[PET-MAD-S 1.6 (machine-learned potential)] C3NV6 (R3, #146): bulk modulus K = 249 GPa
[PET-OMat-S (machine-learned potential)] CoPt (Pmma, #51), pressure: 20 GPa: bulk modulus K = 431 GPa
[PET-OMAD-S (machine-learned potential)] Ta4TiW5 (P4/mmm, #123): bulk modulus K = 221 GPa
[GGA-PBEsol] Rb2UF6 (P-62m): bulk modulus K = 47 GPa